DFT results

ZrTaPt (No. 129); PET-OMat-S (machine-learned potential) (remark: without LO-TO splitting); highest-frequency Γ mode without LO–TO splitting: 204 1/cm
LuMoO₄Br (No. 2), -0.8% uniaxial strain along [001]; r2SCAN (remark: without LO-TO splitting); highest-frequency Γ mode without LO–TO splitting: 961 1/cm
Zr₄CdGa (No. 97), +2% uniaxial strain along [110], other dimensions held; HSE06 (remark: without LO-TO splitting); highest-frequency Γ mode without LO–TO splitting: 264 1/cm
ordered SrMg₀.₅Zn₀.₅ (No. 160); HSE06 (remark: without LO-TO splitting); highest-frequency Γ mode without LO–TO splitting: 222 1/cm
Ru4RhAg (P-6m2); PBEsol (remark: without LO-TO splitting); highest-frequency Γ mode without LO–TO splitting: 279 1/cm
Nb₈Hf (No. 139); PBEsol (remark: without LO-TO splitting); highest-frequency Γ mode without LO–TO splitting: 217 1/cm
NbRhCoZn (I-4m2), at 20 GPa; PBEsol (remark: without LO-TO splitting); highest-frequency Γ mode without LO–TO splitting: 271 1/cm
In₂GaAlP₃Bi (No. 8); r2SCAN (remark: without LO-TO splitting); highest-frequency Γ mode without LO–TO splitting: 378 1/cm
Ca₃MgO₄ (No. 65), +1.6% uniaxial strain along [001]; r2SCAN+D3(BJ) (remark: without LO-TO splitting); highest-frequency Γ mode without LO–TO splitting: 540 1/cm
Ca₂PtPd (No. 225); HSE06 (remark: without LO-TO splitting); highest-frequency Γ mode without LO–TO splitting: 222 1/cm
HgZn₄SSe₄ (No. 119); r2SCAN (remark: without LO-TO splitting); highest-frequency Γ mode without LO–TO splitting: 294 1/cm
Y₂Ag₂Se₃S (No. 8), at 6 GPa; PBEsol (remark: without LO-TO splitting); highest-frequency Γ mode without LO–TO splitting: 307 1/cm